DFT results

r2SCAN predicts that IrNi4W [F-43m] has a states at the Fermi level of 0.85 per eV per atom.
r2SCAN gives La4Mg3Ni2 [P2/m] a reflectance (450 nm) of 52 %, a reflectance (550 nm) of 60 %, a reflectance (633 nm) of 58 % and a reflectance (650 nm) of 58 %.
r2SCAN+rVV10 shifted to the HSE06 gap predicts that Li3Tl3ZnBr8 [R-3m] has a refractive index at 589 nm (across c) of 2.08 and a refractive index at 589 nm (along c) of 2.23.
r2SCAN predicts that AlVO4 [P2/c] has a quadrupole coupling size (V) of 6.09 MHz and a highest NQR line (V) of 1.24 MHz.
r2SCAN gives TmAgSn [P63mc] an interband ε2 (3 eV) of 13 and an interband ε2 (5 eV) of 7.7.
r2SCAN gives Fe3RhTi4 [P4/mmm] a nearest neighbours (Ti–Fe) of 2.54 Å and a nearest neighbours (Ti–Rh) of 2.68 Å.
r2SCAN gives InSi2Y2 [P4/mbm] a permittivity at 633 nm (ε1) of 5.0 and a permittivity at 633 nm (ε2) of 25.
r2SCAN+U+rVV10 predicts that Br6Ga2InTi [P-1] has a distance to the next valence band of its spin of 0.45 eV.
r2SCAN predicts that ZrAl4C4 [P-3m1] has a resistivity times mean free path along worst axis of 517 ×10⁻¹⁶ Ω m².
r2SCAN gives PtRhZn [Pm] a mean interband ε2 from 800 to 2500 nm of 54.
r2SCAN predicts that CaFe2O4-type NaO4Ru2 has a bulk modulus of 174 GPa.
r2SCAN predicts that EuO6PdSb [P-31c] has a mean Bader basin volume (Eu) of 15.8 Å³, a mean Bader basin volume (Pd) of 10.8 Å³, a mean Bader basin volume (Sb) of 9.0 Å³ and a mean Bader basin volume (O) of 13.7 Å³.
r2SCAN predicts that MnNaO8Se2 [C2/m] has a mean Bader charge (Na) of 0.91 e, a mean Bader charge (Mn) of 1.93 e, a mean Bader charge (Se) of 2.99 e and a mean Bader charge (O) of -1.10 e.
r2SCAN gives CuIrO4 [I41md] a nearest neighbours (Ir–O) of 1.91 Å and a nearest neighbours (Cu–O) of 1.92 Å.
r2SCAN predicts that FeGeZn [Pmmm] has an absorption of a small sphere in water (400 to 700 nm) of 10 μm²/μm³ and an absorption of a small sphere in water (700 to 1350 nm) of 4.0 μm²/μm³.
r2SCAN gives CaPt5 [P6/mmm] an electrons per atom (filled shells, Pt 5d) of 9.0 and a band centre from the Fermi level (filled shells, Pt 5d) of -3.27 eV.
r2SCAN gives HOV [F-43m] a nearest neighbours (V–H) of 2.00 Å and a nearest neighbours (V–O) of 2.00 Å.
r2SCAN gives Rh6ScZr5 [Cmmm] an absorption of a small sphere in water (400 to 700 nm) of 18 μm²/μm³ and an absorption of a small sphere in water (700 to 1350 nm) of 6.7 μm²/μm³.
HSE06 gives N7Si4SrY [P63mc] a calculated band gap of 4.16 eV.
r2SCAN gives Si2Sr2Tl [Cmmm] a plasma frequency of 4.32 eV, a rms Fermi velocity of 7.08 ×10⁵ m/s, a resistivity times mean free path of 19.7 ×10⁻¹⁶ Ω m², a lowest plasma frequency of 3.40 eV, a highest plasma frequency of 4.89 eV and a resistivity times mean free path along best axis of 16.2 ×10⁻¹⁶ Ω m².
r2SCAN+rVV10 shifted to the HSE06 gap predicts that BaKS4U [I4mm] has a calculated onset above band gap of 0.29 eV, an onset of direct absorption at 10 per μm of 2.85 eV, a direct absorption at 589 nm of 0.00 per μm and an efficiency of an ideal solar cell 0.5 μm thick by direct absorption of 12.6 %.
r2SCAN+rVV10 gives CaNSnSr2 [P4/mmm] an elastic constant (C11) of 90.6 GPa, an elastic constant (C12) of 20.2 GPa, an elastic constant (C13) of 35.1 GPa, an elastic constant (C33) of 97.7 GPa, an elastic constant (C44) of 43.2 GPa and an elastic constant (C66) of 30.1 GPa.
r2SCAN gives BBiPd4 [C2/c] a formation energy of -0.25 eV/atom.
r2SCAN predicts that LaCmV2O8 [I-4m2] has a net moment of 7 μB per formula unit and a magnetisation of 0.46 T.